Q: What does optB88-vdW//rev-vdW-DF2 give for the reaction AlH(CH3)2* → AlH(CH3)* + CH3* on Al-terminated RuAl(100) precovered with 1.9 dmbd per nm² (1.61 nm² cell, dmbd: 2,3-dimethylbutadiene) (remark: this method puts whole depositions too far uphill; the program warned about an electronic state)?
A: The reaction energy with each species adsorbed separately is 0.01 eV.

Q: What does optB88-vdW//rev-vdW-DF2 give for Al(CH$_{3}$)* on Al/Co-terminated CoAl(110) precovered with 14.3 Al*/nm² (cell cross-section 0.91 nm^2) (remark: the same calculation in rev-vdW-DF2 missed its lab check on clean surfaces)?
A: The formation energy relative to Al(s), CH$_{4}$(g) and H$_{2}$(g) is -0.17 eV and the ΔΔE_ads vs. clean surface (positive = weaker binding) is 0.84 eV.

Task: estimate the PBEsol on HSE06 geometries result for a tantalum atom occupying a hafnium lattice site next to a nitrogen atom occupying an oxygen lattice site in ordered Hf$_{0.5}$Zr$_{0.5}$O$_{2}$ (Pc) (polar orthorhombic phase, Hf and Zr in alternate (001) planes, charge -1, spin 1/2, on the O site with 2 Hf and 2 Zr at a mean 2.19 Å, about C1 symmetry, nucleus: Zr with 7 O at 2.04 to 2.25 Å, 3.46 Å from the atom with the most spin) (remark: hardly checked against measurements for such a metal; the isotropic part lacks core polarization).
Answer: axial hyperfine parameter b of ⁹¹Zr (defined by A∥ = a + 2b) 1.10 MHz

Q: What does HSE06 ΔSCF on r²SCAN geometries give for Hg on Si's site in 4H-SiC (P63mc) (4H polytype, charge -2, on the Si site with 4 C at 1.89 to 1.90 Å, atom: Si with 4 C at 1.81 to 1.91 Å, 3.1 Å from the defect) (remark: such values missed their lab check; the frozen core may make Si's shifts 10 to 20% too large)?
A: The Si 2p core-level shift relative to the same site in the perfect crystal is -1.00 eV and the Si 2p XPS chemical shift vs. the mean of all silicon sites in the defect-free crystal is -0.98 eV.